Calculated properties

When RuTiTe (F$\bar{4}$3m, no. 216) (+3% (111) biaxial strain) is calculated with GGA-PBEsol, the mean electron mass is 0.64 electron masses.
When SnSi$_{7}$C$_{8}$ (R3m, no. 160) (-0.5% (0001) biaxial strain) is calculated with GGA-PBE, the mean electron mass is 0.45 electron masses.
When Pb4S2SeTe (Pmmm) is calculated with r²SCAN (remark: doubtful), the mean electron mass is 0.18 electron masses.
We ran BLYP on BST50 (Fm$\bar{3}$m, no. 225) (uniaxially strained by -4.5% along [111], zero transverse strain) and found that its mean electron mass is 0.54 electron masses.